Crystal	Symmetry	Theory	Remark	Excess enthalpy over a mechanical mixture of R$\bar{3}$m Cs$_{5}$CuBi$_{2}$ and R$\bar{3}$m K$_{5}$CuBi$_{2}$ [meV atom⁻¹]
CsK$_{4}$CuBi$_{2}$	No. 166	r²SCANh	doubtful: it includes the strain energy of another functional's geometry	-7.609
Cs$_{4}$KCuBi$_{2}$	No. 166	PBEsol+D3(BJ)	-	36.15